DFT results

* rhombohedral RbPaN2 (space group #166): r²SCAN calculated energy band gap 2.01 eV